{"compound": "Mn at the (11-23)[1-100] symmetric tilt grain boundary in hcp Ru", "system": "substituting for Ru, 3.63 solute atoms per nm²", "method": "r2SCAN + Landauer transport", "remark": "this method missed its lab check on pure metals' clean boundaries; what a magnetic solute adds depends strongly on the functional; may not be converged", "spin-up RA product [fΩ m²]": 1.26, "specific resistance for spin-down electrons [fΩ m²]": 1.33}
{"compound": "Mn at the Σ11 (113)[1-10] symmetric tilt grain boundary in fcc Cu", "system": "substituting for Cu, 1.18 solute atoms per nm²", "method": "PBEsol + Landauer transport", "remark": "the same calculation in r2SCAN missed its lab check on pure metals' clean boundaries; what a magnetic solute adds depends strongly on the functional; may not be converged", "spin-up RA product [fΩ m²]": 0.140, "specific resistance for spin-down electrons [fΩ m²]": 0.341}
{"compound": "bcc Mo(110) metal-to-metal contact with an interfacial layer of melt-quenched Ti2ON, ca. 10 Å thick", "system": "the lowest in energy of 3 small samples, listed from the bottom up, close-packed rows parallel", "method": "r2SCAN + Landauer transport", "remark": "this method missed its lab check on sharp joins of pure metals; a learned potential made the glass", "spin-up RA product [fΩ m²]": 8.24, "specific resistance for spin-down electrons [fΩ m²]": 8.54}
{"compound": "substitutional Co on the Ru site at the Σ5(310)[001] symmetric tilt grain boundary of CsCl-type RuAl", "system": "1.18 solute atoms per nm²", "method": "r2SCAN + Landauer transport", "remark": "this method missed its lab check on pure metals' clean boundaries; what a magnetic solute adds depends strongly on the functional; may not be converged", "spin-up RA product [fΩ m²]": 4.37, "specific resistance for spin-down electrons [fΩ m²]": 4.38}
{"compound": "Co at the Σ11 (113)[1-10] symmetric tilt grain boundary in fcc Rh", "system": "substituting for Rh, 2.78 solute atoms per nm²", "method": "r2SCAN + Landauer transport", "remark": "this method missed its lab check on pure metals' clean boundaries; what a magnetic solute adds depends strongly on the functional; may not be converged", "spin-up RA product [fΩ m²]": 0.566, "specific resistance for spin-down electrons [fΩ m²]": 0.516}
{"compound": "Σ3 (111) symmetric tilt grain boundary about the [1-10] axis in CsCl-type NiAl, with Co substituting for Al", "system": "3.52 solute atoms per nm²", "method": "PBEsol + Landauer transport", "remark": "the same calculation in r2SCAN missed its lab check on pure metals' clean boundaries; what a magnetic solute adds depends strongly on the functional; may not be converged", "spin-up RA product [fΩ m²]": 1.97, "specific resistance for spin-down electrons [fΩ m²]": 3.00}
{"compound": "Mn_Mo at the (112)[1-10] STGB in C11b MoSi2", "system": "4.89 solute atoms per nm²", "method": "LDA + Landauer transport", "remark": "the same calculation in r2SCAN missed its lab check on pure metals' clean boundaries; the functionals differ widely on the added resistance; what a magnetic solute adds depends strongly on the functional; the functionals differ on the solute's moment; may not be converged; sensitive to the cell, as the crystal has few channels; its magnetic state is unsure", "spin-up RA product [fΩ m²]": 53.5, "specific resistance for spin-down electrons [fΩ m²]": 53.5}
{"compound": "Mn segregated to the Σ3 (111)[1-10] symmetric tilt GB in body-centred cubic Mo", "system": "substituting for Mo, 2.91 solute atoms per nm²", "method": "r2SCAN + Landauer transport", "remark": "this method missed its lab check on pure metals' clean boundaries; what a magnetic solute adds depends strongly on the functional; the functionals differ on the solute's moment; may not be converged", "spin-up RA product [fΩ m²]": 1.65, "specific resistance for spin-down electrons [fΩ m²]": 1.66}
{"compound": "Co segregated at the fcc Ir Σ5 (210)[001] symmetric tilt GB", "system": "substituting for Ir, 1.21 solute atoms per nm²", "method": "LDA + Landauer transport", "remark": "the same calculation in r2SCAN missed its lab check on pure metals' clean boundaries; what a magnetic solute adds depends strongly on the functional; may not be converged", "spin-up RA product [fΩ m²]": 0.979, "specific resistance for spin-down electrons [fΩ m²]": 0.923}
{"compound": "Σ3 (110) twist grain boundary in bcc V", "method": "PBEsol + Landauer transport", "remark": "the same calculation in r2SCAN missed its lab check; its magnetic state is unsure", "spin-up RA product [fΩ m²]": 0.856, "specific resistance for spin-down electrons [fΩ m²]": 0.856}
{"compound": "Σ5 (210)[001] symmetric tilt grain boundary of Cu3Au-type Al3Sc with substitutional Mn on Al sites", "system": "2.68 solute atoms per nm²", "method": "r2SCAN + Landauer transport", "remark": "this method missed its lab check on pure metals' clean boundaries; what a magnetic solute adds depends strongly on the functional; may not be converged", "spin-up RA product [fΩ m²]": 5.52, "specific resistance for spin-down electrons [fΩ m²]": 3.91}